crystal & space group & functional & bulk modulus [GPa] \\
\hline
Rb$_{2}$NaBi & P6$_{3}$/mmc & DFT (LDA) & 16 \\